Calculated properties

amorphous TiO2 with 4.1 OH per nm², MoO2Cl2 adsorbed on a full inhibitor layer of aniline (bound by aniline + OH* → C6H6N* + H2O; 2.7 per nm²), less one molecule per cell,, 1.46 nm² cell by r2SCAN+rVV10 (remark: one patch of a glass that a learned potential made) -> shortest distance from the molecule's Cl to an inhibitor's H 2.59 Å, shortest distance from the molecule's Mo to an inhibitor's N 2.20 Å, shortest O–Ti distance between the molecule and the surface (O in the molecule, Ti in the surface) 2.00 Å, z-position of the precursor Mo relative to the top heavy atom of the undisturbed layer -1.7 Å, Bader charge of the adsorbate -0.17 e